HSE06 predicts that NaYBe13Se15 in P-6c2 has a theoretical least direct gap of 1.33 eV, a density of 4.46 g/cm³ and an energy above competing phases of 524 meV/atom. HSE06 gives PdS2 in Pbca a theoretical least direct gap of 1.81 eV. HSE06+D3 gives Cd7Zn2(OH)Se2S6Cl in P2_1/m a theoretical least direct gap of 2.26 eV, a theoretical band gap with spin-orbit coupling of 2.23 eV, a density of 4.88 g/cm³ and an energy above competing phases of 38 meV/atom. HSE06 gives LiPb3SiS4Br3 in P63 a theoretical least direct gap of 3.71 eV, a density of 5.33 g/cm³ and an energy above competing phases of -3 meV/atom. HSE06 gives Sr6Ce2O9 in Cmcm a theoretical least direct gap of 2.46 eV and a theoretical band gap with spin-orbit coupling of 2.28 eV. HSE06 gives corundum-type In2O3 in R-3c a theoretical least direct gap of 2.73 eV and a theoretical band gap with spin-orbit coupling of 2.73 eV. In the lab, it shows an optical gap of 3.7 eV (corundum (α)). In the lab, In2O3 (Ia-3) shows an optical gap of 3.7 eV. HSE06 gives CdF2·2H2O in C222_1 a theoretical least direct gap of 5.75 eV. HSE06 predicts that Rb2OsO5 in Pnma has a theoretical least direct gap of 3.18 eV. HSE06 gives ZrVReO8 in P2_1 a theoretical least direct gap of 3.12 eV. HSE06 gives Ba5Ta4O15 in R-3m a theoretical least direct gap of 4.43 eV, a density of 7.68 g/cm³ and an energy above competing phases of 43 meV/atom. HSE06 gives Mg6ZnAlSbTe7 in Pmn2_1 a theoretical least direct gap of 2.35 eV. r²SCAN+rVV10 predicts that SnSi2O6 in P-1 has a theoretical least direct gap of 4.09 eV.